* substitutional Sn on the Ru site in amorphous Ru$_{50}$Ta$_{50}$, averaged over the different sites: RPBE on r²SCAN geometries (remark: the same calculation in r2SCAN missed its lab check; a learned potential made the glass; only 1 site gave a value; sites were chosen for an easy hop of the host's atom) ΔE$_a$ vs Ru self-diffusion, vacancy hop (barrier difference − binding) -0.73 eV